Calculated properties

RPBE//r2SCAN+rVV10 predicts that W(110) slab, initially bare, with H surface coverage of 21.2 atoms per square nanometre (A = 0.85 nm² per surface cell) (remark: r2SCAN+rVV10 missed its lab check on level shifts) has a work function of 4.61 eV and a change in work function from the unmodified surface of -0.04 eV.
r2SCAN meta-GGA predicts that interstitial oxygen in amorphous indium zinc oxide (In:Zn = 1:3) (charge -2, as an oxide ion, with O bonded to Zn at 1.93 Å, Zn at 1.98 Å, Zn at 2.00 Å, Zn at 2.12 Å) (remark: a learned potential made the glass) has a highest harmonic wavenumber of the defect's atoms, with the host held of 486 cm-1 and a Bader charge of that O of -1.27 e.
rev-vdW-DF2 predicts that the SiH2CH3* → CH3* + SiH2* reaction on silicon-terminated PtSi(011) (axes b < a < c) (remark: not checked against measurements) has a reaction energy (each species adsorbed separately) of -0.33 eV.
rev-vdW-DF2 gives interstitial H in the Ru(0001) subsurface (1.7 H atoms/nm², lowest-energy site within 2.15 Å below the surface) a vibrational frequency of H in the fixed host (lowest of three modes) of 694 cm⁻¹, a vibrational frequency of H in the fixed host (middle of three modes) of 1107 cm⁻¹ and a vibrational frequency of H in the fixed host (highest of three modes) of 1111 cm⁻¹.